## wurtzite gallium nitride (No. 186), N-on-Ga antisite, charge +1, spin 1/2, about C3v symmetry, nucleus: Ga with 4 N at 1.91 to 2.04 Å, 2.91 Å from the atom with the most spin, mean of 3 alike
r2SCAN on HSE06 geometries results
nuclear quadrupole coupling constant (NQCC) of gallium-69: 27.2 MHz
atomic spin population (Voronoi partitioning): 0.017 electrons

## IGZO (No. 10), In-site vacancy paired with a H interstitial, Ga and Zn ordered in rows, charge -1, spin 1/2, on the In site with 6 O at a mean 2.19 Å, about Cs symmetry, nucleus: Ga with 5 O at 1.87 to 2.17 Å, 3.7 Å from the atom with the most spin, mean of 2 alike
DD-PBE0 on HSE06 geometries results
nuclear quadrupole coupling constant (NQCC) of gallium-69: 10.3 MHz
atomic spin population (Voronoi partitioning): -0.001 electrons

## monoclinic gallium oxide, substitutional C on the O site, charge +1, spin 1/2, on the O site with 3 Ga at a mean 1.87 Å, about Cs symmetry, nucleus: Ga with 5 O at 1.91 to 2.10 Å and 1 C at 2.27 Å, 2.27 Å from the atom with the most spin
r2SCAN on HSE06 geometries results
remark: this charge is never the stable one; the sign means little, as η is near 1
nuclear quadrupole coupling constant (NQCC) of gallium-69: 11.0 MHz